Simulation summary

Calculations on barium lanthanum ruthenium germanide (BaLaRu2Ge2) (P4mm) with BEEF-vdW yield an average volume per atom of 25.0 Å³/atom.
With LDA, we obtain for InGa3Sb4 (Pm) (remark: doubtful: it includes the strain energy of another functional's geometry) an E_form of -0.11 eV atom⁻¹.